Computed values

TM gives Mg2Zn2CdSe4Te (Cm) (R3m order with 20% unlike pairs) (remark: doubtful: it includes the strain energy of another functional's geometry) an energy measured from that of the Cm ordering with an unlike-pair fraction of 47% of 4.158 meV atom⁻¹.